Calculated properties

formula & space group & case & functional & DOS near E$_{F}$ (about ±0.2 eV) [states/eV per atom] \\
\hline
Ni2Ge & P63/mmc & at 6 GPa & vdW-DF & 0.658 \\
TiNiGeSi & Pm & - & rSCAN & 0.553 \\
cubic Laves phase LaAl2 & Fd-3m & at 1.5 GPa & DFT (PBEsol) & 0.616 \\
As$_{2}$In$_{2}$KY & Pmm2, #25 & under 3 GPa & DFT-LDA & 0.390 \\